First-principles data

1. amorphous gallium zinc oxide with an atomic Ga:Zn ratio of 1:1, O atom (neighbours Ga at 1.84 Å (which has 4 O), Zn at 1.90 Å (4 O), Zn at 1.92 Å (5 O)), non-defective cell, melt-quench realization 4, spectrum broadened by 1 eV, photon energies calibrated using the experimental ZnO peak: r2SCAN with half a core hole (remark: such values missed their lab check; a learned potential made the glass) O K-edge absorption onset at a cross section of 0.25 Mb 532.51 eV, normalized first moment of the O K-edge XAS spectrum over 528–548 eV 539.01 eV, O K-edge XANES peak energy (peak 1 of 2) 536.3 eV, O K-edge absorption peak energy (2nd of 2 peaks) 544.9 eV
2. gaseous AlH2(nPr), name: dihydrido(propyl)aluminium: binary-encounter-Bethe (BEB) theory on G0W0 levels//ωB97X-D3(BJ) (remark: not checked against measurements) total electron impact ionisation cross-section at 12 eV 0.429 Å², total electron impact ionisation cross-section at 15 eV 2.04 Å², total electron impact ionisation cross-section at 20 eV 5.32 Å², total electron impact ionisation cross-section at 30 eV 9.68 Å², total electron impact ionisation cross-section at 50 eV 12.7 Å², total electron impact ionisation cross-section at 70 eV 13.1 Å²
3. oxygen interstitial defect in amorphous In-Ga-Zn oxide of metal composition In:Ga:Zn = 3:2:1, at a site where it rests at charge 0 as a peroxide ion, with O bonded to Ga at 1.89 Å, Ga at 2.06 Å, and O bonded to Ga at 2.08 Å, In at 2.15 Å, In at 2.34 Å: r²SCAN (remark: a learned potential made the glass; not checked against measurements, and a related check on crystals missed; a single hole may be bound too weakly; one site in one model) trap depth Ec − Et (0/-1) 0.62 eV, trap depth Ec − Et (-1/-2) 0.92 eV, trap level Et − Ev (0/-1) 0.83 eV, trap level Et − Ev (-1/-2) 0.53 eV
4. bare monoclinic WO3(001), reaction N2H4 → NHNH2* + H* (dissociative adsorption), 1.08 nm² cell: rev-vdW-DF2//r2SCAN+rVV10 (remark: r2SCAN+rVV10 missed its lab check on barriers; charge probably enters the slab's conduction band, so it's sensitive to the k-mesh and method) ΔE‡ (from the adsorbed state) 1.00 eV, transition-state energy relative to the separated reactants -0.50 eV, barrier for the reverse reaction 0.02 eV, overall activation energy, largest rise from any state to a later one 1.00 eV
5. α-quartz GeO₂, hafnium-hafnium pair (HfGe–HfGe), charge +1, spin 1/2, about C1 symmetry, nucleus: Ge with 4 O at 1.73 to 1.74 Å, 3.36 Å from the atom with the most spin: HSE06 (remark: a lower, rearranged state exists; the isotropic part lacks core polarization) ⁷³Ge isotropic HF parameter a 0.65 MHz, anisotropic ⁷³Ge hyperfine coupling constant b (A∥ = a + 2b) -0.07 MHz
6. wurtzite GaN, manganese-hydrogen pair (Mn_Ga–Hᵢ), charge 0, spin 5/2, about C3v symmetry, nucleus: Ga with 4 N at 1.93 to 1.95 Å, 3.85 Å from the atom with the most spin, mean of 3 alike: HSE06 (remark: the isotropic part lacks core polarization) gallium-69 hyperfine parameter along the principal axis of weakest coupling -0.28 MHz, ⁶⁹Ga A-tensor eigenvalue of intermediate magnitude -1.08 MHz, ⁶⁹Ga principal hyperfine coupling constant (largest in magnitude) -1.20 MHz
7. subsurface fluorine occupying an interstitial position in Pd(111), 3 F* per cell, areal density 5.0 nm⁻², weakest-binding one moved to its minimum-energy site 2.15–4.3 Å under the surface, other F* staying adsorbed: rev-vdW-DF2 (remark: a host atom moved far off its site) maximum host-atom displacement induced by all F atoms in the cell 1.46 Å, E_strain of the host lattice (whole cell, due to all F atoms) 2.42 eV
8. Ru impurity at the fcc Rh Σ9 (221)[1-10] symmetric tilt GB, areal solute density 1.15 atoms/nm²: r²SCAN (remark: this method missed its lab check) lowest segregation energy E_seg,min with respect to the most stable solute site in bulk Rh (negative if bound) -0.05 eV
9. Ge in Fd-3m, substitutional As on the Ge site at a perfect screw dislocation, Burgers vector 1/2⟨110⟩, line along ⟨110⟩, core structure: glide set, reconstructed with a double period, one defect per 16.1 Å of line: HSE06 on r2SCAN geometries (remark: not checked against measurements; an electronic state is unsure) ground-state charge of the core-segregated defect, Fermi level 48% of the gap above the valence band edge 0.00 e, stable q (bulk site, EF 48% of the way from VBM to CBM) 1 e, charge transition level ε(+1/0) at the dislocation core, relative to the bulk VBM 0.33 eV
10. GaP(110), otherwise clean, reaction H* + H* → H2(g) (recombinative desorption) at two bonded surface atoms (Ga-H and P-H), computational cell spanning 1.25 nm^2: r2SCAN+rVV10 (remark: not checked against measurements; a state may be no true minimum) reaction energy to the bound products, pre-desorption 0.40 eV, energy of desorption of the volatile reaction product 0.09 eV
11. RuSi in Pm-3m, under [210] uniaxial tensile stress: GGA-PBEsol (remark: not checked against measurements; in r2SCAN an instability sets in before the peak) engineering strain at the peak of the tensile stress–strain curve 17.5 %
12. initially bare GaAs(110), after adsorbing 5.9 Br per nm², 1.35 nm² cell: HSE06//r2SCAN+rVV10 (remark: a rebuilt layer, which a real surface needn't reach; r2SCAN+rVV10 missed its lab check on level shifts) modification-induced vacuum level shift, measured against the potential deep inside the slab 1.20 eV